Simulation summary

With DFT-r2SCAN, we obtain for FeSi-type PtAl a crystallographic density D$_x$ of 12.70 g cm⁻³, an energy above the convex hull of competing phases of -82 meV atom⁻¹, an E$_{coh}$ of 5.75 eV/atom and an electronic density of states at the Fermi level N(E$_F$) of 0.14 per eV per atom. In the lab, it shows a density of 12.8 g/cm³ (X-ray).
Calculations on Ba2CoSbO6 (C2/m) with r²SCAN+U yield a crystallographic density D$_x$ of 6.62 g cm⁻³ and an energy above the convex hull of competing phases of -9 meV atom⁻¹.
Calculations on Pd$_5$PtSnSi$_2$ (Pm, no. 6) with DFT-r2SCAN yield an E$_f$ of -0.65 eV/atom.
With DFT-HSE06, we obtain for LuNiAs (F-43m) a theoretical smallest valence-to-conduction band separation at the same k-point of 1.41 eV and a theoretical band gap with SOC of 0.67 eV.
Calculations on Pd9Zn9Si2 (P2/m) with DFT-r2SCAN yield a volume of 14.2 Å3/atom.
Calculations on the (001) surface of Ni5Ga2C (Cmm2) (slab: large) with BEEF-vdW, on RPBE's structures yield an adsorption energy ΔE$_{ads}$ of COOH calculated with the BEEF-vdW functional of -0.84 eV, an adsorption energy ΔE$_{ads}$ of HCOO calculated with the BEEF-vdW functional of -0.39 eV and an E$_{ads}$(COOH) − E$_{ads}$(HCOO) (BEEF-vdW) of -0.45 eV.
Calculations on interstitial H in TaNb5BiTe (Pmm2) with DFT-r2SCAN yield a total magnetic moment of the cell with one extra H atom relative to the pristine cell of 0.00 Bohr magnetons.
Calculations on In$_5$Bi$_2$Te (Cm, no. 8) with r²SCAN+rVV10 yield a theoretical band gap E$_g$ of 0.00 eV.
With DFT-r2SCAN, we obtain for antiperovskite Mg$_3$SbN an E$_f$ of -0.76 eV/atom.
With DFT-r2SCAN, we obtain for the (01-15) face of ScIn$_2$GaO$_6$ (R3, no. 146) a surface energy of 1.54 J/m^2.
With DFT-HSE06, we obtain for Zn$_{11}$SnTe$_8$Se$_4$ (P1, no. 1) a theoretical band gap E$_g$ of 1.80 eV.
Calculations on InBi (F-43m, no. 216) with r²SCAN+rVV10 yield an E$_f$ of -0.04 eV/atom.